[AM05] KHfO3 (C2/m) (remark: doubtful: it includes the strain energy of another functional's geometry): formation energy per atom = -2.5 eV per atom